Simulation summary

r2SCAN+rVV10 gives Ni2TaTe3 in P21/m, monoclinic a formation energy from the elements of -0.38 eV atom⁻¹.

optB86b-vdW gives a sheet of HfSTe in P3m1 (1 layer) (remark: doubtful: it includes the strain energy of another functional's geometry) a formation energy from the elements of -1.18 eV atom⁻¹.

r2SCAN predicts that Ru3Ti2Sb2 in R3m, rhombohedral has a formation energy from the elements of -0.65 eV atom⁻¹.

r2SCAN+D3(BJ) gives an ultrathin sheet of Hg4TeSO8 in P2, monoclinic (1 layer) a formation energy from the elements of -0.72 eV atom⁻¹.

SevenNet-l3i5 (machine-learned potential) predicts that AuCaSrO2Cl in P2/m, monoclinic has a formation energy from the elements of -2.13 eV atom⁻¹.

LDA gives Ti3FeCoIr in I4/mmm (remark: doubtful: it includes the strain energy of another functional's geometry) a formation energy from the elements of -0.59 eV atom⁻¹.

PET-OMat-S (machine-learned potential) gives Pd3Au3Ag3In5Sn in R3 a formation energy from the elements of -0.22 eV atom⁻¹.

r2SCAN-L predicts that Cu4Zr3Sc in P4/mmm, tetragonal (remark: doubtful: it includes the strain energy of another functional's geometry) has a formation energy from the elements of -0.13 eV atom⁻¹.

PBEsol gives Co3GaZr8 in P422, tetragonal a formation energy from the elements of -0.31 eV atom⁻¹.

HSE06 predicts that Nb2Mg3CaN6 in P1, triclinic (remark: doubtful: it includes the strain energy of another functional's geometry) has a formation energy from the elements of -1.15 eV atom⁻¹.

BEEF-vdW predicts that CuCo2Ti3 in P-3m1, trigonal (remark: doubtful: it includes the strain energy of another functional's geometry) has a formation energy from the elements of -0.24 eV atom⁻¹.

SevenNet-0 (machine-learned potential) gives Ti6CrGa5 in Immm a formation energy from the elements of -0.45 eV atom⁻¹.

r2SCAN predicts that LaCsTeS in P1, triclinic has a formation energy from the elements of -1.96 eV atom⁻¹.

TM gives In2Cu2Se3S in C2, monoclinic (remark: doubtful: it includes the strain energy of another functional's geometry) a formation energy from the elements of -0.38 eV atom⁻¹.

r2SCAN gives BiSn3Sc8 in I4mm, tetragonal a formation energy from the elements of -0.68 eV atom⁻¹.

r2SCAN+D3(BJ) gives In4Se3S in P3m1, trigonal a formation energy from the elements of -0.68 eV atom⁻¹.